First-principles data

Task: estimate the DFT (r2SCAN) result for a nearest-neighbor V_As–Sn_Ga pair in zinc-blende GaAs (F-43m) (charge +2, atom: Sn with 3 As at 2.69 to 2.70 Å, part of the defect).
Answer: ground-state Bader charge of Sn 0.49 e

Task: estimate the DFT (r2SCAN) result for cleavage through a sheet of Sn on Ge sites in the (111) plane of Ge (Fd-3m) (1.79 Sn per nm² or 1 per 4 primitive cells of the plane, neutral cell, cut between atomic planes 2.46 Å apart, with Sn in the crystal before cleaving).
Answer: Sn Bader charge 0.33 e and shortest Sn-Ge interatomic distance 2.569 angstrom

Q: What does DFT (r2SCAN) give for an extra Sn atom in amorphous W50Si20N30 (relaxed from the largest voids, mean over sites) (remark: a learned potential made the glass)?
A: The QTAIM charge of Sn at the equilibrium position is 0.13 e, the Bader volume of Sn at rest is 18.5 Å3, the m_Sn at the local minimum is 0 μ_B and the relaxed NN distance around Sn is 2.65 angstrom.

Q: What does DFT (r2SCAN) give for Ni-site Sn in amorphous Ni60Nb40 (averaged over sites) (remark: a learned potential made the glass)?
A: The q_Bader(Sn) is -0.29 e, the volume assigned to tin by Bader partitioning of the charge density is 18.8 Å3, the m_Sn is 0 μ_B and the nearest-neighbour distance from Sn is 2.50 angstrom.